formula; space group; method; remark; formation energy [eV per atom]
niobium tungsten telluride NbWTe₄; P6̄m2; LDA; doubtful: it includes the strain energy of another functional's geometry; -0.3